Simulation summary

With HSE06-D3(BJ)//r2SCAN+rVV10 with a CCSD(T) cluster correction, we obtain for the reaction O-H* + VCl4 → O-VCl3* + HCl (first ligand exchange) on α-cristobalite SiO2(101) with 4.9 single silanols per nm² (1.63 nm² cell) (remark: not checked against measurements) a desorption energy of the gaseous product of 0.29 eV.